[LAK on r²SCAN geometries] a-InGaZnO₄, O atom (bonded to 2 Ga and 1 Zn; 2.81 Å from the defect) at interstitial H (charge -1; as a hydroxyl; nearest metals Zn at 2.5 Å, Ga at 2.7 Å, Zn at 2.7 Å, In at 2.8 Å and Zn at 2.8 Å) (remark: such values missed their lab check; a learned potential made the glass; metals trap two of the electrons, and in HSE06 such forms are almost never as stable as charge +1; includes a lasting rearrangement of the glass): nuclear quadrupole coupling constant C_Q of ¹⁷O = 5.18 MHz